Calculated properties

With B2GP-PLYP-D3(BJ)//ωB97X-D3(BJ), we obtain for the gas-phase dissociation HfCl2(NEt2) → HfCl(NEt2) + Cl (remark: not checked against measurements; the spin-orbit correction may lower a closed shell slightly too much) a D_0 of 5.19 eV.
Calculations on interstitial chlorine (Clᵢ) in ferroelectric LiNbO₃ (R3c) with r2SCAN (remark: the guest may have taken a host atom's site; this charge state isn't settled) yield a Q_Bader(Cl), q = +5 of 1.80 e.
Calculations on a Ga atom (bonded to 4 O; 2.78 Å from the defect) at interstitial H (charge +1; as a hydroxyl; nearest metals Ga at 2.4 Å, Ga at 2.5 Å, Ga at 2.8 Å, Ga at 3.3 Å and Ga at 3.3 Å) in amorphous Ga2O3 with r2SCAN (remark: such values missed their lab check; a learned potential made the glass; includes a lasting rearrangement of the glass) yield a nuclear quadrupole coupling constant C_Q of ⁷¹Ga of 14.0 MHz and a η_Q of 0.32.
Calculations on a pair of neutral Al and Ba atoms in vacuum (lowest potential curve found, separated-atom asymptote set to zero) with scalar-relativistic Hartree-Fock (remark: not checked against measurements) yield an interatomic potential energy U(r) at r = 0.6 Å of 801.9 eV, an interatomic potential energy U(r) at r = 0.7 Å of 491.0 eV, an interatomic potential energy U(r) at r = 0.8 Å of 308.8 eV, an interatomic potential energy U(r) at r = 0.9 Å of 204.7 eV, an interatomic potential energy U(r) at r = 1 Å of 142.9 eV and an interatomic potential energy U(r) at r = 1.1 Å of 103.3 eV.
Calculations on the aqueous equilibrium [SnF2(OH)2(H2O)2] + HF ⇌ [SnF3(OH)(H2O)2] + H2O with ωB97M-V/C-PCM//B3LYP-D4 with no outer waters (remark: not checked against measurements, and ωB97M-V/SMD's mean absolute error on binding constants is 8.1 log units) yield a logarithmic equilibrium constant log K at 25 °C of 5.4.
Calculations on Mn substituting for Cu at the (211) twin boundary in θ-CuAl2 (1.36 solute atoms per nm²) with PBEsol + Landauer transport (remark: the same calculation in r2SCAN missed its lab check on pure metals' clean boundaries; may include another fault beside the boundary; what a magnetic solute adds depends strongly on the functional; the functionals differ on the solute's moment; may not be converged) yield a spin-up resistance-area product of 1.92 fΩ m² and an AR_↓ of 2.04 fΩ m².
With ωB97M-V//ωB97X-D3(BJ), we obtain for gaseous TeH(SH) (name: hydrido(sulfanyl)tellurium) a Te 5p weight in the excess-electron MO of the relaxed anion of 56 %, a S 3p weight in the excess-electron MO of the relaxed anion of 39 % and an RMS radius of the excess-electron orbital in the relaxed anion of 2.4 Å.
With HSE06-D3(BJ)//r2SCAN+rVV10, we obtain for the etch step *Al + *NH2 + HF(g) + H2O(g) → *Al-F + H2O(g) + NH3(g) (HF turning NH2 into NH3, with H2O as the proton's relay) on AlN(10-10), with one NH2 on each top Al and one H on each top N (0.93 nm² cell) (remark: not checked against measurements) an activation barrier (from an intermediate) of 0.41 eV, a transition-state energy relative to the separated reactants of -1.12 eV and an E_a,rev (from adsorbed products) of 0.28 eV.
Calculations on Sb on Al's site in alpha-Al2O3 (R-3c) (net spin 1 μB at charge -3 and 0 μB at charge -4, in a metastable form at charge -3) with HSE06 (remark: one charge is never the lowest (negative U); an unsure charge correction; the carrier changes its orbital on the way; such barriers missed their lab check, and real ones can be far lower) yield a ΔE_b for electron capture, q = -3 (classical, from potential energy curves along the configuration coordinate) of 0.07 eV and a Marcus barrier height for electron trapping at the defect with charge -3 of 0.06 eV.
Calculations on the ionizing collision of an electron with a free SeO₂F molecule producing SeO₂ + F⁺ + 2e with r2SCAN-D4//ωB97X-D3(BJ) (remark: not checked against measurements) yield a 0 K thermochemical threshold energy of 19.59 eV.
Calculations on Pd atom adsorbed on the surface of a freestanding 1T-HfS₂ monolayer with dielectric-dependent range-separated hybrid r2SCAN yield a thermodynamically stable charge state with the Fermi level at mid-gap of 0.00 e, a highest accessible stable charge state q of 2 e and a minimum stable defect charge q_min of 0.00 e.
Calculations on the etch step (*Ge)2(*SiF)GeF + HF(g) → (*Ge)2GeF2 + *SiHF (HF breaking the Ge-Si dimer bond) on Si₀.₅Ge₀.₅(100)-(2×1), with one F on each dimer atom (A = 1.22 nm² per surface cell) with rev-vdW-DF2//r2SCAN+rVV10 (remark: not checked against measurements; one random arrangement of the alloy) yield an adsorption energy before reaction (negative if bound) of -0.35 eV and a ΔE_rxn (separated reactants → product) of -0.72 eV.
Calculations on substitutional mercury on the silicon site (HgSi) in 4H-SiC (P6₃mc) (at the h site of Si, total magnetic moment 1 μ_B for q = -1 and 0 μ_B for q = -2) with DD-r2SCAN (remark: such values missed their lab check) yield a Franck–Condon relaxation energy in charge state -1 after a vertical transition from charge state -2 of 0.29 eV, a dimensionless Huang–Rhys coupling constant S for the defect relaxing in charge state -1 from its charge -2 geometry of 5.8, an effective phonon frequency ħΩ for charge state -1 in the -1/-2 configuration coordinate diagram of 40 meV, a Franck–Condon relaxation energy in charge state -2 after a vertical transition from charge state -1 of 0.32 eV, a dimensionless Huang–Rhys coupling constant S for the defect relaxing in charge state -2 from its charge -1 geometry of 6.0 and an effective phonon frequency ħΩ for charge state -2 in the -1/-2 configuration coordinate diagram of 44 meV.
Calculations on an O atom (neighbours Ga at 1.86 Å (which has 3 O), In at 2.20 Å (6 O), In at 2.21 Å (6 O), In at 2.40 Å (6 O); 3.1 Å from the defect) at an O vacancy (charge +1; the missing O was bonded to 1 In and 2 Ga; nearest metals Ga at 1.7 Å, In at 1.9 Å, Ga at 2.6 Å, Ga at 3.3 Å and In at 3.4 Å) in amorphous In-Ga oxide (In:Ga = 1:1) with r2SCAN (remark: a learned potential made the glass; this form is never the stable one in HSE06) yield a local s spin magnetization inside the PAW sphere of 0.003 electrons and a p spin population ρ_p inside the atom's PAW sphere of 0.035 electrons.
With r2SCAN on r2SCAN+rVV10 geometries, we obtain for a surface Si atom (bonded to 2 H and 2 Si; 0.1 Å above the adsorbate-free surface's top heavy atom) beside reacted F2 (split into 2 × F (on Si)) on dimerized Si(100) (2×1) with a monolayer of H, one on each dimer atom (surface coverage 0.85 nm⁻²) (remark: other products may be lower) an atoms-in-molecules (AIM) charge on Si in the ground state of 1.30 e and a final-state partial charge on Si from Bader analysis, including the charge of the core hole of 0.03 e.
With r2SCAN, we obtain for a Zn atom (bonded to 4 O; 3.76 Å from the defect) at interstitial H (charge +1; as a hydroxyl; nearest metals Zn at 2.4 Å, Zn at 2.5 Å, In at 2.7 Å, Ga at 2.7 Å and Zn at 2.8 Å) in InGaZnO₄ (amorphous, quench rate = 3 K/ps) (remark: not checked against measurements; a learned potential made the glass; includes a lasting rearrangement of the glass; without the cell's charged background, about 0.2 eV higher per unit of positive charge; with the core hole its sign may differ) a ΔE_B(Zn 1s, initial state) with respect to the pristine-film Zn average of 0.71 eV and an initial-state chemical shift of the Zn 1s XPS binding energy from the same atom's defect-free value of -0.02 eV.
With HSE06, we obtain for substitutional mercury on the silicon site (HgSi) in beta-Si₃N₄ (P6₃/m) (ground-state configuration in each charge state) (remark: the supercell may bias an open shell's anisotropy; not checked against measurements) an ε(0/-1) − E_VBM at ΔV/V = -1.5% (hydrostatic) of 0.872 eV, an ε(0/-1) − E_VBM at ΔV/V = +1.5% (hydrostatic) of 0.899 eV, an ε(0/-1) − E_VBM at -2% biaxial (001) strain of 0.828 eV, a defect level E(0/-1) − E_v in the most stable orientation, uniaxially stressed along [100] to -1% strain of 0.882 eV and a defect level E(0/-1) − E_v in the most stable orientation, uniaxially stressed along [100] to +1% strain of 0.906 eV.
With r2SCAN+rVV10//rev-vdW-DF2, we obtain for the reaction Ru(chd)* → Ru* + chd* on Ru(10-11) (chd: 1,3-cyclohexadiene) (remark: this method puts whole depositions too far uphill) a Δ_rE for separately adsorbed species of -0.22 eV.
With B2GP-PLYP-D3(BJ)//ωB97X-D3(BJ), we obtain for BN(g) + e⁻ → N(g) + B⁻(g) (parent molecule: boron mononitride) (remark: not checked against measurements) a 0 K thermochemical threshold energy of 4.26 eV.
With PBE0-D3(BJ)//ωB97X-D3(BJ), we obtain for the gas-phase silylation Ti(N(CH3)2)2Cl2 + SiH4 → Ti(N(CH3)2)2(SiH3)Cl + HCl (remark: not checked against measurements) an enthalpy change from reactants to products at 298 K of 169.6 kJ mol⁻¹.
Calculations on O diffusion along the Σ5 (001) twist grain boundary in fcc Rh with RPBE (remark: the same calculation in r2SCAN missed its lab check) yield an E_a along [310], with any defect formation energy included of 1.03 eV, an E_a along [1̄30], with any defect formation energy included of 1.03 eV, a minimum activation energy over directions, referenced to bulk diffusion of -0.30 eV and a difference between grain-boundary and bulk activation energies plus segregation energy (lowest-barrier direction) of -1.57 eV.
With HSE06-D3(BJ) on r2SCAN+rVV10 geometries, we obtain for Ne/1H-MoSe₂ (one Ne atom, pristine free-standing monolayer) (physisorbed) a calculated HOMO–LUMO gap at the Γ point in a periodic sheet of 81 atoms of 1.92 eV.
Calculations on the second intermediate in the aqueous cleavage of the Si-O bond of SiF3-OB(OH)3⁻ (a cluster model of borosilicate glass) by F⁻ (3 further explicit waters, etchant at 1 mol/L, associative path; at this point: adduct) with B3LYP-D4/C-PCM (remark: continuum solvation is poor at so high a charge) yield a Si(central)–O(leaving) bond length of 1.702 Å.
Calculations on the step in which adsorbed CH₃C(CH)N and adsorbed O react to give adsorbed CH₃C(C)N and adsorbed OH on Mo(321) with harmonic transition-state theory on r2SCAN+rVV10//rev-vdW-DF2 (remark: the same calculation in rev-vdW-DF2 missed its lab check on barriers) yield a log10 k_fwd (s⁻¹ per site, unit coverages) at 200 °C of -0.9, a log10 k_fwd (s⁻¹ per site, unit coverages) at 300 °C of 1.5, a log10 k_fwd (s⁻¹ per site, unit coverages) at 400 °C of 3.2 and a log10 of the reverse rate constant in s⁻¹ at 300 °C, per site at unit coverages of 5.4.